Simulation summary

Ga$_2$BaO$_4$ (Fd$\bar{3}$m) by r²SCAN -> calculated density 6.024 g/cm^3, mean nearest-neighbour (NN) spacing 2.110 angstrom, a 9.092 angstrom, mean separation ⟨d⟩ between barium and its 4 closest neighbors 2.370 angstrom